Computed values

- beta-MoSi2 in P6222, interstitial Li: DD-RSH-CAM (remark: a lower state may be missing; this method missed its lab check) highest stable charge state 1 e, q_min (lowest stable charge state) 0.00 e
- monoclinic Ga2O3, Co_i: HSE06 (remark: a lower state may be missing; a charge may not be stable; the carriers may be the host's own; a further charge may be stable; this method missed its lab check) highest stable charge state 4 e
- zinc-blende SiC, substitutional vanadium impurity at the C site: r2SCAN with HSE06 band edges (remark: a further charge may be stable; this method missed its lab check) highest stable charge state 3 e, q_min (lowest stable charge state) 0.00 e
- 2H-MoSe2 in P63/mmc, F on Se's site: DD-RSH-CAM (remark: this method missed its lab check) highest stable charge state 1 e, q_min (lowest stable charge state) 0.00 e